Calculated properties

AuCu2Sn (space group Pmmn), (100)-oriented surface by DFT-PBEsol -> surface formation energy 0.93 J m-2
HgRb2Sn (space group Cmcm), (100)-oriented surface by DFT-r2SCAN -> surface formation energy 0.20 J m-2
B3NO3 (space group Cm), (20-1)-oriented surface by DFT-r2SCAN -> surface formation energy 1.19 J m-2
Ir3Mn (space group P63/mmc), (10-12)-oriented surface by DFT-r2SCAN -> surface formation energy 2.61 J m-2
WSi (space group P4/nmm), (103) surface by DFT-r2SCAN -> surface formation energy 2.76 J m-2
Mo4Fe3Si5 (space group Amm2), (001) surface by DFT-r2SCAN -> surface formation energy 2.08 J m-2
Co2KTe2 (space group Cmcm), (001)-oriented surface by DFT-r2SCAN -> surface formation energy 0.26 J m-2
ordered MgTe0.75S0.25 (space group Pmm2), (101)-oriented surface by r2SCAN+rVV10 -> surface formation energy 0.62 J m-2
C6CaFe3La2 (space group Amm2), (100)-oriented surface by DFT-r2SCAN -> surface formation energy 1.40 J m-2
CCo3Zn3 (space group Fd-3m), (331)-oriented surface, treated as non-magnetic by DFT-PBEsol -> surface formation energy 1.44 J m-2
B4Be4H21Li (space group I4), (001)-oriented surface by DFT-r2SCAN -> surface formation energy 0.02 J m-2
C2GeHf3 (space group R-3m), (10-14)-oriented surface by DFT-r2SCAN -> surface formation energy 1.93 J m-2
HgLi2Se4Sn (space group Pmn21), (230)-oriented surface by r2SCAN+rVV10 -> surface formation energy 0.34 J m-2
R8 Ge, (10-11)-oriented surface by DFT-r2SCAN -> surface formation energy 0.77 J m-2 [measured: Ge (Fd-3m): surface energy 1.06 J/m² ({111} implied)]
Mn4ScTi (space group R3m), (10-14)-oriented surface by DFT-r2SCAN -> surface formation energy 1.84 J m-2
BeNa2O2 (space group P21/c), (011)-oriented surface by DFT-r2SCAN -> surface formation energy 0.67 J m-2